| crystal | system | method | remark | Gibbs energy of the second transition state relative to the separated reactants (Si-Ge breaks, 25 °C) [kJ/mol] |
|---|---|---|---|---|
| the aqueous cleavage of the Si-Ge bond of SiH2(OH)-Ge(SiH3)3 (a cluster model of SiGe) by F⁻ | 3 further explicit waters, etchant at 1 mol/L, associative path | LC-ωPBE-D3(BJ)/SMD//B3LYP-D4 | this method missed its lab check; no saddle was found, so a constrained structure stands in for it; in ωB97M-V/SMD it lies below a neighboring minimum, so is no barrier from that side | 35.1 |